We ran rVV10 on rhombohedral Li$_2$HfI$_6$ (R$\bar{3}$) and found that its bulk modulus is 17 GPa.

When MgBe2ZnSe4 (P-42m) is calculated with PET-OMat-S (machine-learned potential), the energy of formation is -0.84 eV per atom.

We ran r2SCAN meta-GGA on rhombohedral Cs$_2$B$_2$ZrO$_6$ (R$\bar{3}$m) and found that its volume is 15.9 Å³ per atom.

We ran HSE06 hybrid DFT on thortveitite (scandium disilicate) (-3% biaxial strain in the (100) plane) and found that its calculated band gap is 6.42 eV.

We ran r2SCAN meta-GGA on trigonal Pb$_2$SnSTe$_2$ (P3m1) (at 6 GPa) (remark: without LO-TO splitting) and found that its top optical phonon is 201 cm⁻¹.

We ran r2SCAN meta-GGA on rhombohedral LiSnF$_3$ (R3m) and found that its mean lattice thermal conductivity at 300 K is 2.359 W/(m K), its lattice thermal conductivity across the c axis at 300 K is 2.387 W/(m K), its lattice thermal conductivity along the c axis at 300 K is 2.302 W/(m K) and its mean lattice thermal conductivity at 300 K with a single isotope of each element is 2.372 W/(m K).

We ran DFT (PBEsol) on monoclinic Li$_2$ZnSiS$_2$Se$_2$ (C2) and found that its bulk modulus is 46 GPa.

We ran r2SCAN meta-GGA on rhombohedral SrCaBr$_2$ (R$\bar{3}$m) and found that its lowest optical phonon at the zone centre (negative if imaginary) is 40.06 cm⁻¹.

We ran PBEsol+SOC on trigonal Ta$_3$TiC$_2$Sn$_2$ (P3m1) and found that its density of states within about 0.2 eV of the Fermi level is 0.460 states/eV per atom.

We ran rSCAN on orthorhombic MnPbSeTe (Pmn2$_1$) (remark: not the ground state) and found that its largest spin moment on one atom is 4.424 μB.

We ran DFT (PBEsol) on hexagonal CoMoN$_2$ (P6$_3$mc) and found that its volume is 9.6 Å³ per atom.

We ran DFT (PBEsol) on trigonal LaBiO$_2$S (P3m1) and found that its long-wavelength refractive index (mean over directions) is 2.717 and its birefringence (extraordinary less ordinary index) is -0.011.